{"formula": "Rb3ClBr2", "sg": "P-3m1", "xc": "PBEsol+SOC", "bulk elastic modulus [GPa]": 15}
{"formula": "KTiO3 (potassium titanium oxide)", "sg": "C2/m", "xc": "PBEsol", "bulk elastic modulus [GPa]": 111}
{"formula": "Au2CdI4 (gold cadmium iodide)", "sg": "P-42m", "xc": "PET-OMat-S (machine-learned potential)", "bulk elastic modulus [GPa]": 15}
{"formula": "MgLaNi2Si2 (magnesium lanthanum nickel silicide)", "sg": "P-3m1", "xc": "PET-OMat-S (machine-learned potential)", "bulk elastic modulus [GPa]": 100}